V4Ni2P3, (010)-cut slab, ~10 Å slab cut parallel to {10-10} of the hexagonal parent structure, with Nb occupying the outermost V sites | HSEsol | work function Φ: 3.84 eV
Cu2Sn3, (0001) film, about 13 Å thick, with In for the outermost Sn | LDA | work function Φ: 4.23 eV
CrRuIrGa, (110)-cut slab, approximately 10 Å thick, with Mo on the outermost Cr sites | v2-sregTM | work function Φ: 4.81 eV
ZrAuGa in F-43m, (110) surface, 4.4 Å film | r²SCAN | work function Φ: 3.99 eV
tetragonal ScHfP2 (110) in I4_1/amd, tetragonal, thickness t = 9.2 Å | r²SCAN | work function Φ: 3.79 eV
rhombohedral NiPtO3 (11-20) in R-3, rhombohedral, thickness t = 10.3 Å | GGA-PBEsol (remark: not the ground state; doubtful) | work function Φ: 6.30 eV
Sr2Ir2CuSi3 in Amm2, (010) surface, 6.3 Å film | HSE | work function Φ: 3.70 eV
orthorhombic Ba3Al2Ge2 (100) in Immm, orthorhombic, thickness t = 10.8 Å | BEEF-vdW | work function Φ: 3.13 eV
Fe4Ir, (110) film, about 9 Å thick ({310} on the underlying cubic axes), with Mn for the outermost Fe | r²SCAN | work function Φ: 3.89 eV
NbRhPt3 in Cmcm, (001) surface, 3.9 Å film | HSE | work function Φ: 5.04 eV
tetragonal Hf3Si (100) in I4/mmm, tetragonal, thickness t = 8.2 Å | r²SCAN | work function Φ: 3.93 eV
tetragonal TiZn (101) in P4/mmm, tetragonal, thickness t = 18.0 Å | MS-B86bl | work function Φ: 4.21 eV
tetragonal Ta2NbW5 (100) in I4/mmm, tetragonal, thickness t = 11.3 Å | r²SCAN | work function Φ: 4.78 eV
monoclinic Zr3Ta2C5 (100) in C2/m, monoclinic, thickness t = 9.3 Å | HSEsol | work function Φ: 4.68 eV
tetragonal ScZr2Ni2 (100) in P4/mbm, tetragonal, thickness t = 10.9 Å | r²SCAN+rVV10 | work function Φ: 3.96 eV
orthorhombic TaW3 (010) in Immm, orthorhombic, thickness t = 6.7 Å | HSE | work function Φ: 4.94 eV
tetragonal V2MoCr (110) in P4/mmm, tetragonal, thickness t = 8.4 Å | r²SCAN+rVV10 | work function Φ: 4.82 eV
rhombohedral CoPt4 (10-11) in R-3m, rhombohedral, thickness t = 7.1 Å | r²SCAN | work function Φ: 5.52 eV
Ir, (0001) film, about 13 Å thick, with Pt for the outermost Ir | r²SCAN | work function Φ: 5.61 eV
tetragonal Ir2AuZn3 (110) in P4/mmm, tetragonal, thickness t = 4.4 Å | HISS | work function Φ: 4.69 eV
tetragonal Ba2CuO4 (001) in I4/mmm, tetragonal, thickness t = 19.1 Å | mBEEF | work function Φ: 3.37 eV
orthorhombic SrMgSn (100) in Pnma, orthorhombic, thickness t = 16.2 Å | SCAN+rVV10 | work function Φ: 4.21 eV
SrMg2Ag in Cmcm, (001) surface, 12.6 Å film | HSE | work function Φ: 3.27 eV
La3Cu2Sn2 in Immm, (100) surface, 8.8 Å film | r²SCAN | work function Φ: 3.14 eV